Simulation summary

| Crystal | System | Functional | Remark | Q_Bader of Mo (ground state) [e] | Bader charge of Mo with the core hole (hole charge included) [e] |
|---|---|---|---|---|---|
| Mo(110)-(2×1)-O (θ = 1/2, 3-fold hollow sites) | surface Mo atom (bonded to 2 O and 10 Mo, and to N of the adsorbate; 1.1 Å below the adsorbate-free surface's top heavy atom) beside reacted imidazole (split into C3H3N2 (on Mo) and H (on Mo)), adsorbed at a surface density of 0.89 × 10¹⁴ per cm² | r2SCAN on r2SCAN+rVV10 geometries | other products may be lower | 0.83 | 0.36 |